DFT results

Gd₃Bi [#221] was studied in r2SCAN meta-GGA, where its average volume per atom equals 30.3 Å3/atom.